Q: What does rev-vdW-DF2 give for ligand release Al(N(CH3)2)(C2H5)* → Al(C2H5)* + N(CH3)2* on the Al-terminated D023 ZrAl3(110) slab?
A: The Al–N distance in the transition state, breaking bond is 3.10 Å, the magnitude of the imaginary vibrational wavenumber at the saddle point, slab kept rigid is 113 cm⁻¹, the q_Bader(ads) at the TS is -0.81 e and the ZPE correction to the forward barrier is -0.04 eV.

Q: What does rev-vdW-DF2 give for the reaction Al(iPr-amd)(CH3)2* → Al(CH3)2* + iPr-amd* on Al/Cu-terminated η2-CuAl(001) (axes b < c < a) (iPr-amd: N,N'-diisopropylacetamidinate)?
A: The Al–N distance in the transition state, breaking bond is 2.48 Å, the magnitude of the imaginary vibrational wavenumber at the saddle point, slab kept rigid is 59 cm⁻¹, the q_Bader(ads) at the TS is -0.50 e and the ZPE correction to the forward barrier is 0.02 eV.